First-principles data

Task: estimate the DFT (r2SCAN) result for HfNbSi [P3m1].
Answer: K_0 130 GPa

Task: estimate the PET-OMAD-S (machine-learned potential) result for ordered InSb0.25P0.75 [P-43m].
Answer: K_0 57 GPa